* InAlPAs [I212121], neutral Al vacancy, 32-atom cell, from the pure elements: DFT (r2SCAN) E_f 4.97 eV
* MoRu6W [P-3m1], Mo_Ru^{0} defect (next to 3 Mo, 8 Ru and 1 W), 48-atom cell, from the pure elements: r²SCAN+SOC E_f 0.57 eV